Simulation summary

ordered Cs₀.₇₅Rb₀.₂₅Au (Pm3̄m, cubic)
functional: DFT (LDA)
formation energy: -0.1 eV per atom

Ni₂AuSn (Fm3̄m, cubic)
functional: BEEF-vdW
bulk modulus: 134 GPa

ScZnAlO₄ (R3m, rhombohedral), uniaxial strain ε = -1.2% along [0001]
functional: DFT (r2SCAN)
mean transverse strain: 0.385 %

Ca₃Cd₂Cu₂As₄ (P3̄m1, trigonal)
functional: hybrid DFT (HSE06)
remark: without LO-TO splitting
highest zone-center phonon: 240 cm⁻¹

ordered Sn₀.₂₅Ge₀.₁₂₅Si₀.₆₂₅ (P3m1, trigonal), (0001) biaxial strain, ε = +1.6%
functional: TPSS
density of states within about 0.2 eV of the Fermi level: 0.070 states/eV per atom
energy relative to the unstrained cell: 5.774 meV/atom
mean in-plane stress, positive in tension: 2.398 GPa

ZnAgCu (I4mm, tetragonal)
functional: DFT (r2SCAN)
remark: doubtful
mean Fermi velocity: 12.56 10⁵ m/s

Li₂Ga₂SeTe₃ (C2, monoclinic)
functional: DFT (LDA)
hole mass (harmonic mean over directions): 0.328 m_e

CaSiF6 (R-3)
functional: vdW-DF3-opt1
formation energy: -3.6 eV per atom
measured: CaSiF6 (tetragonal): formation enthalpy -2824 kJ/mol (298.15 K)